Calculated properties

At the optB88-vdW level, C$_3$Ca$_2$CdN$_6$ [C2/m, no. 12] (remark: doubtful: it includes the strain energy of another functional's geometry) shows a formation enthalpy of -0.72 eV per atom.

At the GGA-PBEsol level, the (11-20) surface of BiInAsSb [R3m] (6.2 Å film) (remark: doubtful) shows a near-Fermi-level density of states (DOS, window half-width ≈ 0.2 eV) of 0.509 states/eV per atom.

According to GGA-PBE, Au substituting for Pd in delta-Pd2Al3 [P-3m1] (1 in 12) has a substitutional energy of 0.80 eV.

At the PET-OMat-S (machine-learned potential) level, Mg$_5$Se$_7$Zn$_2$ [Immm, no. 71] shows a mean atomic volume of 20.5 Å3/atom.

According to r2SCAN+rVV10+SOC, a $\mathrm{Zr_{Hf}}$ center in HfNbS$_6$Sn [P3m1, no. 156] (1 in every 4 substituted) has a near-Fermi-level density of states (DOS, window half-width ≈ 0.4 eV) of 0.243 states/eV per atom.

According to GGA-PBE, a neutral $\mathrm{V_{Na}}$ center (next to 4 Al, 1 Ge, 4 Na and 4 Si) in Al$_2$GeNa$_2$Si [P4mm, no. 99] (24 atoms/cell) has a near-Fermi-level density of states (DOS, window half-width ≈ 0.4 eV) of 0.178 states/eV per atom.

At the PBE+D3 level, the (100) CuLaSb$_2$ surface [P4/nmm, no. 129] (film 4.4 angstroms in thickness) shows an E$_{vac}$ − E$_F$ of 4.13 eV.

According to PET-OMat-S (machine-learned potential), CGeSi$_{10}$ [Cm, no. 8] has a B$_0$ of 90 GPa.

At the GGA-PBE level, As$_2$Nb$_3$P$_4$Ta$_3$ [Cm, no. 8] shows a formation enthalpy of -0.86 eV per atom.

At the GGA-PBE level, the (001) Co$_2$Fe surface [I4/mmm, no. 139] (film 21.3 angstroms in thickness) (remark: doubtful: it includes the strain energy of another functional's geometry) shows a surface energy of 2.59 J m⁻².

According to LDA, a neutral $\mathrm{Se_{W}}$ center in NbSe$_4$W [P$\bar{6}$m2, no. 187] (-2.4% biaxial strain in the (0001) plane, 24-atom supercell) has a near-Fermi-level density of states (DOS, window half-width ≈ 0.4 eV) of 0.586 states/eV per atom.

According to LDA, a neutral $\mathrm{V_{Hf}}$ center (next to 3 C and 3 N) in C$_3$Hf$_4$N$_3$Zr$_2$ [Cm, no. 8] (24 atoms per supercell, pure elements as reference) (remark: doubtful: it includes the strain energy of another functional's geometry) has an E$_{form}$ of 6.63 eV.

According to LDA, PtSe$_2$Te$_2$Zr [Pm, no. 6] has a near-Fermi-level density of states (DOS, window half-width ≈ 0.2 eV) of 0.164 states/eV per atom.

At the r²SCAN level, InN$_6$Sc$_2$Y$_3$ [P2/m, no. 10] shows a mean atomic volume of 13.4 Å3/atom.

At the GGA-PBE level, the (110) AlRu$_2$Ta surface [P4/mmm, no. 123] (film 8.8 angstroms in thickness) shows an average nearest-neighbor distance of 2.613 Å, a slab thickness between the outermost nuclei of 6.779 Å and a shortest interatomic distance of 2.560 Å.

At the optB88-vdW level, the (100) N$_2$NbTa surface [Imm2, no. 44] (film 7.2 angstroms in thickness) shows an E$_{vac}$ − E$_F$ of 5.00 eV.

At the GGA-PBE level, P substituting for C (site 4 of 6) in TaSiC2 [P3m1] (1 in 18) shows a near-Fermi-level density of states (DOS, window half-width ≈ 0.4 eV) of 0.358 states/eV per atom.

At the WC level, the (001) CN$_2$NbTi$_2$ surface [Immm, no. 71] (film 18.3 angstroms in thickness) (remark: doubtful: it includes the strain energy of another functional's geometry) shows a surface energy of 2.69 J m⁻².

At the GGA-PBE level, Ga$_5$InP$_3$Sb$_3$ [Cm, no. 8] shows a volumetric mass density of 4.888 g cm⁻³, an average nearest-neighbor distance of 2.499 Å, a unit-cell edge length a of 13.89 Å, a b-axis lattice constant of 4.198 Å, a unit-cell edge length c of 11.86 Å and a β angle of the conventional unit cell of 115.1 deg.

According to LDA, N substituting for O (next to 1 Nb and 2 Ta) in TaNbO5 [Pmc21] (1 in 20) has a total spin moment per cell of 1 Bohr magnetons and a maximum site-projected spin moment of 0.617 Bohr magnetons.

At the GGA-PBEsol level, the (0001) beta-MoSi$_2$ surface (film 4.4 angstroms in thickness) shows a calculated band gap of 0.00 eV.

At the GGA-PBEsol level, the (010) F$_2$N$_2$SiZr surface [Fdd2, no. 43] (film 4.9 angstroms in thickness) shows a valence band maximum below the vacuum level of 6.28 eV.

According to RPBE+D3, the (010) As$_5$In$_6$Sb surface [Cm, no. 8] (film 19.6 angstroms in thickness) (remark: doubtful: it includes the strain energy of another functional's geometry) has a surface energy of 0.60 J m⁻².

According to r2SCAN+rVV10, a neutral $\mathrm{V_{O}}$ center (site 2 of 5) in Ba$_4$O$_{12}$SnZr$_3$ [P4/mmm, no. 123] (40 atoms/cell) (remark: doubtful) has a total spin moment per cell of 0.125 Bohr magnetons and a maximum site-projected spin moment of 0.011 Bohr magnetons.